DFT results

Formula & Symmetry & System & Method & Remark & Result \\
\hline
monoclinic Al₂GaIn₄N₇ & Cm & neutral In vacancy (site 4 of 4), 28-atom simulation cell & DFT-LDA & - & total spin magnetic moment of the cell 3 Bohr magnetons; largest single-site spin moment (m_max) 0.821 Bohr magnetons \\
monoclinic RbCsSb₂S₄ & C2 & neutral Sb vacancy (2-fold site), 32-atom simulation cell & r²SCAN & - & total spin magnetic moment of the cell 1 Bohr magnetons; largest single-site spin moment (m_max) 0.088 Bohr magnetons \\
tetragonal TiSn₂O₄ & P4₂/mbc & As incorporated on the O sublattice (next to 1 Sn and 2 Ti), on 1 of 16 sublattice sites & v2-sregTM & doubtful: the moment doesn't fit the electron count, so bands are partly filled on this k-mesh & total spin magnetic moment of the cell 0.831 Bohr magnetons; largest single-site spin moment (m_max) 0.157 Bohr magnetons \\
NaCaLuH6 & P-6 & neutral H vacancy (10-fold site), 27-atom cell & GGA-PBEsol & - & total spin magnetic moment of the cell 1 Bohr magnetons; largest single-site spin moment (m_max) 0.058 Bohr magnetons \\
CdTe & - & W incorporated on the Cd sublattice, on 1 of 16 sublattice sites & r²SCAN & doubtful & total spin magnetic moment of the cell 0.208 Bohr magnetons; largest single-site spin moment (m_max) 0.145 Bohr magnetons \\
orthorhombic AuKSe & Cmcm & Hg incorporated on the Au sublattice, on 1 of 8 sublattice sites & GGA-PBEsol & - & total spin magnetic moment of the cell 1 Bohr magnetons; largest single-site spin moment (m_max) 0.197 Bohr magnetons \\
normal spinel Al₂MgO₄ & - & Cu incorporated on the Mg sublattice, on 1 of 8 sublattice sites & r²SCAN & - & total spin magnetic moment of the cell 1 Bohr magnetons \\
Ba2CuO2F & R-3m & Mg substituting for Cu, 1 in 7 & GGA-PBEsol & - & total spin magnetic moment of the cell 1 Bohr magnetons; largest single-site spin moment (m_max) 0.040 Bohr magnetons \\
B20 RuGe & P2₁3 & Cl incorporated on the Ge sublattice, 12.5% Cl doping & r²SCAN & - & total spin magnetic moment of the cell 1 Bohr magnetons; largest single-site spin moment (m_max) 0.202 Bohr magnetons \\
rhombohedral In₃Sc₂N₅ & R3m & neutral In vacancy (site 1 of 3), 30-atom simulation cell & DFT-LDA & - & total spin magnetic moment of the cell 3 Bohr magnetons; largest single-site spin moment (m_max) 0.841 Bohr magnetons \\
chalcopyrite AlAgS₂ & - & Rh incorporated on the Al sublattice, on 1 of 8 sublattice sites & DFT-LDA & - & total spin magnetic moment of the cell 2 Bohr magnetons; largest single-site spin moment (m_max) 1.022 Bohr magnetons \\
tetragonal FeMg₂O₄ & I4₁/amd & neutral N interstitial defect, 28-atom simulation cell & M06-SX & - & total spin magnetic moment of the cell 19 Bohr magnetons; largest single-site spin moment (m_max) 4.210 Bohr magnetons \\
kesterite ZnCu₂GeS₄ & - & Ni incorporated on the Cu sublattice (site 2 of 2), 25% Ni doping & vdW-DF-C09 & - & total spin magnetic moment of the cell 1 Bohr magnetons; largest single-site spin moment (m_max) 0.733 Bohr magnetons \\
zircon (ZrSiO₄) & - & H incorporated on the O sublattice, on 1 of 24 sublattice sites & GGA-PBEsol & - & total spin magnetic moment of the cell 1 Bohr magnetons; largest single-site spin moment (m_max) 0.195 Bohr magnetons \\
tetragonal MgCaRb₂Sb₂ & P4̄m2 & neutral Rb antisite on the Ca site, 24-atom simulation cell & r²SCAN & - & total spin magnetic moment of the cell 1 Bohr magnetons; largest single-site spin moment (m_max) 0.150 Bohr magnetons \\
triclinic MnLiPO₅ & P1̄ & N incorporated on the P sublattice, on 1 of 4 sublattice sites & r2SCAN+rVV10 & - & total spin magnetic moment of the cell 0.000 Bohr magnetons; largest single-site spin moment (m_max) 2.403 Bohr magnetons \\
hexagonal CaCsAt₃ & P6₃/mmc & Ba incorporated on the Cs sublattice, on 1 of 6 sublattice sites & r2SCAN+rVV10 & doubtful: the moment doesn't fit the electron count, so bands are partly filled on this k-mesh & total spin magnetic moment of the cell 0.750 Bohr magnetons; largest single-site spin moment (m_max) 0.337 Bohr magnetons \\
monoclinic MoWSTe₃ & Cm & As incorporated on the Te sublattice (site 1 of 3), on 1 of 12 sublattice sites & HSEsol & doubtful & total spin magnetic moment of the cell 0.250 Bohr magnetons; largest single-site spin moment (m_max) 0.076 Bohr magnetons \\
monoclinic Ga₂In₅As₃Sb₄ & Cm & neutral Sb antisite on the In site (site 5 of 5), 42-atom simulation cell & r²SCAN & doubtful & total spin magnetic moment of the cell 0.445 Bohr magnetons; largest single-site spin moment (m_max) 0.112 Bohr magnetons \\
thortveitite-type In₂Si₂O₇ & - & Hg incorporated on the In sublattice, on 1 of 6 sublattice sites & r2SCAN+rVV10 & - & total spin magnetic moment of the cell 1 Bohr magnetons; largest single-site spin moment (m_max) 0.213 Bohr magnetons \\
zincblende SiC & - & Au incorporated on the Si sublattice, on 1 of 27 sublattice sites & PBEsol+D3 & doubtful & total spin magnetic moment of the cell 0.177 Bohr magnetons; largest single-site spin moment (m_max) 0.035 Bohr magnetons \\
rhombohedral Ti₃La₄O₁₂ & R3̄ & Mn incorporated on the Ti sublattice (site 2 of 2), on 1 of 6 sublattice sites & BLYP & - & total spin magnetic moment of the cell 3 Bohr magnetons \\
rhombohedral Ga₂In₅P₆As & R3m & neutral In vacancy (site 1 of 5), 42-atom simulation cell & revPBE0 & doubtful & total spin magnetic moment of the cell 1 Bohr magnetons; largest single-site spin moment (m_max) 0.085 Bohr magnetons \\
InTaO4 & Pnc2 & neutral Ta-on-In antisite, 24-atom cell & r²SCAN & - & total spin magnetic moment of the cell 1.938 Bohr magnetons \\